{"formula": "In3Ga2P3As2", "sg": "R3m", "case": "at 4 gigapascals", "xc": "DFT-PBEsol", "lowest optical-branch frequency at the BZ center (negative for an imaginary mode) [cm^-1]": 33.72}
{"formula": "O3-NaScO2", "sg": "R-3m", "xc": "DFT-PBE", "lowest optical-branch frequency at the BZ center (negative for an imaginary mode) [cm^-1]": 159.2}
{"formula": "Ga5P4As", "sg": "I-4", "xc": "DFT-PBEsol", "lowest optical-branch frequency at the BZ center (negative for an imaginary mode) [cm^-1]": 102.7, "average electronic part of the relative permittivity": 11.11, "n_∞ (orientational average)": 3.332}
{"formula": "PdSnSe", "sg": "P213", "xc": "MACE-MPA-0 (machine-learned potential)", "lowest optical-branch frequency at the BZ center (negative for an imaginary mode) [cm^-1]": 64.52}
{"formula": "HfWO5", "sg": "Pmma", "case": "at 5 gigapascals", "xc": "DFT-PBEsol", "lowest optical-branch frequency at the BZ center (negative for an imaginary mode) [cm^-1]": -152.8}
{"formula": "NaCl-type RbH", "case": "(001) in-plane biaxial strain of +1.5%, no out-of-plane cell relaxation", "xc": "DFT-PBEsol", "lowest optical-branch frequency at the BZ center (negative for an imaginary mode) [cm^-1]": 396.4}
{"formula": "Nb2O5", "sg": "P2/m", "expt.": "refractive index 2.6 (H, at 632.8 nm)", "xc": "DFT-PBEsol", "lowest optical-branch frequency at the BZ center (negative for an imaginary mode) [cm^-1]": -191.9, "average electronic part of the relative permittivity": 6.437, "n_∞ (orientational average)": 2.537}
{"formula": "Ac2ZnSn", "sg": "Fm-3m", "case": "(001) in-plane biaxial strain of +1%, no out-of-plane cell relaxation", "xc": "DFT-PBEsol", "lowest optical-branch frequency at the BZ center (negative for an imaginary mode) [cm^-1]": 80.55}
{"formula": "Ti2V2Si3Ge", "sg": "Pmmm", "xc": "PET-OMat-S (machine-learned potential)", "lowest optical-branch frequency at the BZ center (negative for an imaginary mode) [cm^-1]": 22.51}
{"formula": "cristobalite-type BAsO4", "sg": "I-4", "case": "uniaxial strain ∥ [110]: +3%", "xc": "DFT-PBE", "lowest optical-branch frequency at the BZ center (negative for an imaginary mode) [cm^-1]": 190.2}
{"formula": "Pb2HfRuO6", "sg": "I4/m", "xc": "MACE-MPA-0 (machine-learned potential)", "lowest optical-branch frequency at the BZ center (negative for an imaginary mode) [cm^-1]": -43.61}
{"formula": "LaIn3Si2", "sg": "P6/mmm", "xc": "PET-OMAD-S (machine-learned potential)", "lowest optical-branch frequency at the BZ center (negative for an imaginary mode) [cm^-1]": -36.76}
{"formula": "Ba2ScTaO6", "sg": "P4/mmm", "xc": "PET-OMat-S (machine-learned potential)", "lowest optical-branch frequency at the BZ center (negative for an imaginary mode) [cm^-1]": -110.4}
{"formula": "Cu2InAlO4", "sg": "C2/m", "case": "+1% biaxial strain parallel to (001)", "xc": "DFT-PBEsol", "lowest optical-branch frequency at the BZ center (negative for an imaginary mode) [cm^-1]": 105.4}
{"formula": "Sr2RuSnO6", "sg": "P4/mmm", "xc": "MACE-MPA-0 (machine-learned potential)", "lowest optical-branch frequency at the BZ center (negative for an imaginary mode) [cm^-1]": -160.1}
{"formula": "TaIrCo2", "sg": "P4/mmm", "xc": "DFT (LDA)", "lowest optical-branch frequency at the BZ center (negative for an imaginary mode) [cm^-1]": 127.7}
{"formula": "NbSe2", "case": "sheet, +0.5% in-plane biaxial strain", "xc": "GFN1-xTB (tight binding)", "lowest optical-branch frequency at the BZ center (negative for an imaginary mode) [cm^-1]": 110.8}
{"formula": "WMoSSe3", "sg": "Pmn21", "xc": "PET-MAD-S 1.6+D3(BJ) (machine-learned potential)", "lowest optical-branch frequency at the BZ center (negative for an imaginary mode) [cm^-1]": 21.49}
{"formula": "InTaS2Se2", "sg": "Pm", "case": "+1% biaxial strain parallel to (100)", "xc": "PBE+D3(BJ)", "lowest optical-branch frequency at the BZ center (negative for an imaginary mode) [cm^-1]": -80.02}
{"formula": "TlGaPAs", "sg": "Pmm2", "xc": "DFT-PBE", "lowest optical-branch frequency at the BZ center (negative for an imaginary mode) [cm^-1]": 50.27}
{"formula": "Hg3P2", "sg": "Pn-3m", "xc": "SevenNet-0 (machine-learned potential)", "lowest optical-branch frequency at the BZ center (negative for an imaginary mode) [cm^-1]": -154.5}
{"formula": "GeSSe", "sg": "P3m1", "case": "-2.4% biaxial strain in the (0001) plane", "xc": "PBE+D3(BJ)", "lowest optical-branch frequency at the BZ center (negative for an imaginary mode) [cm^-1]": 118.7}
{"formula": "PbS2", "sg": "P42/nmc", "xc": "PET-MAD-S 1.6+D3(BJ) (machine-learned potential)", "lowest optical-branch frequency at the BZ center (negative for an imaginary mode) [cm^-1]": 39.17}
{"formula": "Ag2Cu2Al", "sg": "Immm", "xc": "EAM (force field)", "lowest optical-branch frequency at the BZ center (negative for an imaginary mode) [cm^-1]": 55.15}